First-principles data

a-In0.39Si0.26Sn0.26Ga0.09O1.76 was studied in r²SCAN with HSE06's shift (remark: a learned potential made the glass), where its calculated Tauc gap equals 2.84 eV and its refractive index n at λ = 633 nm equals 1.921.

Within r²SCAN with HSE06's shift, a-Al0.56Hf0.35Nb0.09O1.765 (remark: a learned potential made the glass) is found to have a calculated Tauc gap of 4.24 eV and a refractive index n at λ = 633 nm of 1.906.

Within r²SCAN with HSE06's shift, a-Sn0.72Zr0.28O2 (remark: a learned potential made the glass) is found to have a calculated Tauc gap of 3.24 eV and a refractive index n at λ = 633 nm of 2.072.

Within r²SCAN with HSE06's shift, a-As19Ge16Sb22Te43 (remark: a learned potential made the glass; this method failed a lab check: Tauc gap, between like materials) is found to have a calculated Tauc gap of 0.534 eV.